First-principles data

| Compound | Symmetry | Functional | Result |
|---|---|---|---|
| Ca6 Cu2 Mg1 | Immm, #71 | DFT (r2SCAN) | PDOS(E$_{F}$) of calcium 3d orbitals per eV per atom of Ca 0.77; PDOS(E$_{F}$) of copper 3d orbitals per eV per atom of Cu 0.052 |
| C$_{19}$H$_{15}$N$_{3}$ | P$\bar{1}$, #2 | hybrid DFT (HSE06) | theoretical band gap E$_{g}$ 3.8 eV |